Calculations on the Cd₀.₆₂₅Mg₀.₃₇₅Te/Hg₀.₆₈₇₅Cd₀.₃₁₂₅Te heterojunction, (110) orientation, at the in-plane lattice constant of CdTe with HSE06 with spin–orbit coupling yield a conduction band offset ΔE_c (positive if lower in Cd₀.₆₂₅Mg₀.₃₇₅Te) of -1.151 eV, a valence band offset ΔE_v (positive if lower in Hg₀.₆₈₇₅Cd₀.₃₁₂₅Te) of -0.564 eV, a theoretical band gap E_g of Cd₀.₆₂₅Mg₀.₃₇₅Te of 1.821 eV and a theoretical band gap E_g of Hg₀.₆₈₇₅Cd₀.₃₁₂₅Te of 0.107 eV.
Calculations on Mo0.5W0.5Se2 on MgAl2Se4 with r2SCAN+rVV10 yield an interlayer binding energy of 14.25 meV Å⁻², a van der Waals gap of 3.509 Å and a potential step due to the interface dipole of 0.097 eV.
Calculations on the AuIn₂(111)/monolayer germanium monosulfide contact with r2SCAN+rVV10 yield an unrelaxed interfacial cleavage energy of 0.563 J m⁻², an equilibrium interlayer distance d_eq of 2.629 Å, a work function Φ of the contact of 4.216 eV and a VL shift on addition of the two-dimensional layer of -0.072 eV.
With dielectric-dependent PBE0, we obtain for the 4H-SiC–a-B₀.₅Si₀.₅O₀.₇N₀.₇ interface (remark: a learned potential made the glass) a theoretical dielectric film band gap (E_g) of 6.716 eV.
With r2SCAN, we obtain for the H-terminated diamond(111)/titanium carbide interface an interfacial energy of 0.67 J m⁻².
With r2SCAN with HSE06 band edges, we obtain for the 6H-SiC(0001)/Hf₂Ga interface (remark: this method failed its lab check) an electron Schottky barrier of 0.74 eV and a hole Schottky barrier of 2.17 eV.
With r2SCAN+rVV10, we obtain for indium monoselenide (0001) [P6₃/mmc] with a fcc platinum(111) overlayer (remark: this method failed a lab check: work of separation) a separation work of 0.84 J m⁻².
With HSE06 with r2SCAN's spin-orbit shift, we obtain for ZnPS3 on WSe2 a theoretical band gap E_g of WSe₂ of 1.720 eV and a theoretical band gap E_g of ZnPS₃ of 3.430 eV.